Calculated properties

- SiOCH, modeled as methylated amorphous SiO2 with 2.8 Si-CH3 and 1.4 OH per nm², reaction PH3 → PH2* + H* (with the H going to the surface's O, opening one of the surface's Si-O bonds), A = 1.45 nm² per cell: ωB97M-V//r2SCAN+rVV10 (remark: r2SCAN+rVV10 missed its lab check on barriers; a lower path may exist; one patch of a glass that a learned potential made; the slab may have a lower form) reaction barrier from the adsorbed state 2.99 eV, E_TS − E(separated reactants) 2.57 eV
- the gas-phase dissociative ionization e⁻ + SiMe(OEt) → Si(OEt)⁺ + CH3 + 2 e⁻: ωB97M-V//ωB97X-D3(BJ) (remark: not checked against measurements) thermochemical threshold at 0 K 9.13 eV
- Ru(C2H5)(CO)2 adsorbed on Ru(10-15): optB88-vdW//rev-vdW-DF2 (remark: the same calculation in rev-vdW-DF2 missed its lab check) formation energy (reference phases: Ru(s), CH4(g), H2O(g), H2(g)) 2.36 eV
- the gas-phase reaction GeH3(OiPr) → GeH4 + Me2CO: transition-state theory on ωB97M(2)//PBE0-D3(BJ) (remark: not checked against measurements) common logarithm of the unimolecular rate coefficient in the high-pressure limit (s⁻¹), 200 °C -16.5, common logarithm of the unimolecular rate coefficient in the high-pressure limit (s⁻¹), 300 °C -11.4, common logarithm of the unimolecular rate coefficient in the high-pressure limit (s⁻¹), 400 °C -7.7
- amorphous HfO2 surface bearing 6.7 OH groups per nm², reaction [C5H7O2]* + HfCl4 → Cl* + [C5H7O2]HfCl3* at a full inhibitor layer of acetylacetone (enol) (bound by Hacac + OH* → C5H7O2* + H2O; 3.3 per nm²), A = 1.19 nm² per cell: r2SCAN+rVV10 (remark: not checked against measurements; in the adsorbed product the ligand only bridges to the surface; one patch of a glass that a learned potential made) reaction energy to the adsorbed products, relative to the separated reactants -1.84 eV
- pair of neutral Kr and Cs atoms in vacuum, lowest electronic state obtained, classical binary collision, repulsive part of the potential only, energy in the centre-of-mass frame: scalar-relativistic Hartree-Fock (remark: not checked against measurements) MTCS at 100 eV 6.28 Å², MTCS at 300 eV 3.63 Å², MTCS at 1000 eV 1.89 Å², MTCS at 3000 eV 0.983 Å²
- gas-phase dissociative ionization e⁻ + HfCl3(NHMe) → HfCl2(NHMe)⁺ + Cl + 2 e⁻: CCSD(T)//ωB97X-D3(BJ) (remark: not checked against measurements) thermochemical threshold at 0 K 12.20 eV
- SiH3 adsorbed on Mo(110) with a precoverage of 2.9 (CH3)3CN nm⁻², in-plane cell area 1.75 nm²: RPBE//rev-vdW-DF2 (remark: the same calculation in rev-vdW-DF2 missed its lab check on clean surfaces; an adsorbed state may be short-lived; the clean surface's cell may differ in width) ΔE_ads relative to the clean surface (positive = weaker adsorption) 0.55 eV
- hafnon (HfSiO4), silicon vacancy, charge -1, spin 1/2, about C1 symmetry, nucleus: O with 2 Hf at 1.95 to 1.96 Å, 2.49 Å from the atom with the most spin: r2SCAN on HSE06 geometries (remark: the sign means little, as η is near 1) ¹⁷O quadrupole coupling constant -0.65 MHz
- dissociative electron attachment to gas-phase InFCl yielding F⁻ and InCl: r2SCAN-D4//ωB97X-D3(BJ) (remark: not checked against measurements) thermochemical threshold at 0 K -0.40 eV
- aqueous conversion of [As(HPO4)(OH)4]⁻ (trigonal bipyramidal, singlet, ligand bound by 1 phosphoryl O, protonated at phosphoryl O) to [AsO(H2PO4)(OH)3]⁻ (trigonal bipyramidal, singlet, ligand bound by 1 phosphoryl O, protonated at phosphoryl O ×2), balanced by liquid water; ligand, in any protonation state: phosphate: LC-ωPBE-D3(BJ)/SMD//B3LYP-D4 with no outer waters (remark: not checked against measurements) Gibbs energy change under standard-state conditions at 25 °C 11.8 kJ mol⁻¹
- HF adsorbed on Al/Ni-terminated NiAl(110): rev-vdW-DF2 shortest F–Al bond length between adsorbate and surface 2.41 Å, F–H bond length in the adsorbate 0.96 Å
- gaseous BMeBr, name: bromo(methyl)boron: binary-encounter-Bethe (BEB) theory on Hartree-Fock orbitals with an ωB97M-V threshold (remark: not checked against measurements) total cross section for ionization by electron impact at 50 eV 8.67 Å², total cross section for ionization by electron impact at 70 eV 8.90 Å², total cross section for ionization by electron impact at 100 eV 8.43 Å², total cross section for ionization by electron impact at 200 eV 6.41 Å², total cross section for ionization by electron impact at 500 eV 3.64 Å², total cross section for ionization by electron impact at 1000 eV 2.17 Å²
- isolated N adatom on Ti(0001): GGA-PBEsol (remark: the program warned about an electronic state) distance to the closest Ti atom at the energetically most favorable site 1.93 Å, adatom height at the lowest-energy site, relative to the outermost atom of the clean surface 0.27 Å, magnitude of the Hirshfeld atomic spin population N↑ − N↓ of the adatom at the minimum-energy site 0.00 μ_B
- gas-phase reaction ZrEt(NMe2)3 → Zr(NMe2)3 + Et: a collision-limit estimate on ωB97M(2)//PBE0-D3(BJ) (remark: not checked against measurements) log10(k∞,max/s⁻¹) at 200 °C -12.3, log10(k∞,max/s⁻¹) at 300 °C -6.8, log10(k∞,max/s⁻¹) at 400 °C -2.9
- gaseous AsI, name: arsenic monoiodide: B2GP-PLYP-D3(BJ)//ωB97X-D3(BJ) (remark: not checked against measurements) vertical ionisation energy (VIE) 8.37 eV, adiabatic ionization energy 8.35 eV, AEA 1.43 eV
- polar orthorhombic (Pca21) HfO2 with Lu on 6.25% of the cation sites and Nb on 6.25% of the cation sites, stress-free, one quasi-random Hf28Lu2Nb2O64 cell, uniform polarization reversal with the polar and spacer layers swapping roles: r²SCAN (remark: not checked against measurements; another path to the same state is lower) energy barrier for polarization reversal 56.6 meV per formula unit
- Lu2Ir3Si5 (Ibam), r2SCAN structure, axes c < a < b: PBEsol + Boltzmann transport with a constant mean free path (remark: not checked against measurements) transverse ordinary magnetoresistance Δρ/ρ_0 (three-axis mean, B × mean free path = 100 T·nm) 4.1 %, transverse ordinary magnetoresistance Δρ/ρ_0 (three-axis mean, B × mean free path = 1000 T·nm) 81 %, three-axis-averaged longitudinal orbital magnetoresistance at Bλ = 100 T·nm 2.1 %, three-axis-averaged longitudinal orbital magnetoresistance at Bλ = 1000 T·nm 28 %
- bare amorphous Al2O3, Cl atom (bonded to Hf; Cl-Hf 2.35 Å) of intact adsorbed HfCl4, coverage 0.90 per nm²: PBEsol ΔSCF on r2SCAN+rVV10 geometries (remark: its lab check passed, but had no case like this; one small patch, and a learned potential made the glass; at best metastable, as a reacted form is lower) binding energy E_b of the chlorine 2p3/2 level with respect to the vacuum level of the surface without adsorbates (calibrated to one measured line) 204.13 eV
- perovskite SrTiO3 with 1 La for Sr and 1 Al for Ti in 4 formula units, lowest arrangement found, (001) film at +1% biaxial strain, space group P1, pseudocubic axes a ≤ b: GGA-PBEsol (remark: not checked against measurements; for one orientation of the dopants; omits the quantum motion that keeps real SrTiO3 non-polar; includes local shifts around the defects) mean Ti polar displacement along the a axis 0.041 Å, mean Ti polar displacement along the b axis 0.002 Å, polar displacement parallel to c averaged over titanium sites 0.006 Å
- 3C-SiC (F-43m, No. 216), iridium dopant on a carbon site, q = +1, without phonon-carrier scattering: PBEsol (partly with r2SCAN force constants) + T-matrix and Boltzmann transport (remark: the same calculation in r2SCAN missed its lab check on dopants that give free carriers; the defect's scattering is probably a little low; from a small supercell, whose images affect the defect strongly) lattice thermal conductivity at 300 K for a defect concentration of 1 × 10¹⁷ cm⁻³ 480 W/m·K, phonon thermal conductivity at 300 K and a defect density of 1 × 10¹⁸ cm⁻³ 462 W/m·K, phonon contribution to the thermal conductivity at 300 K with 1 × 10¹⁹ defects per cm³ 367 W/m·K, κ_latt(300 K) at a defect concentration of 1×10²⁰ cm⁻³ 157 W/m·K
- bare tungsten(110), reaction Mo(cht)(CO)3 → Mo(cht)(CO)2* + CO* (Mo(cht)(CO)3 = tricarbonyl(cycloheptatriene)molybdenum), cell footprint 1.13 nm², gas pressure set to 10 Pa: transition-state theory on optB88-vdW//r2SCAN+rVV10 (remark: r2SCAN+rVV10 missed its lab check on sticking probabilities; the adsorbed molecule has a nearly broken bond; with estimated vibrations) log k (base 10, k in s⁻¹) for the surface reaction from the adsorbed state at 250 °C 8.3
- reactant complex of the gas-phase oxidative addition Rh(C2H4)(acac) + HCl → RhH(C2H4)(acac)Cl, singlet; acac: acetylacetonate: PW6B95-D3(BJ)//ωB97X-D3(BJ) (remark: not checked against measurements) ΔH(298 K) relative to separated reactants -68.5 kJ mol⁻¹
- OH- and NH-terminated β-Si3N4(0001) (6.0 OH/nm², 6.0 NH/nm²), reaction O-H* + RuO4 → O-RuO3(OH)*, A = 1.50 nm² per cell: rev-vdW-DF2//r2SCAN+rVV10 (remark: not checked against measurements; the slab has a lower form) reaction energy before product desorption, relative to the separated reactants, with the surface annealed 0.63 eV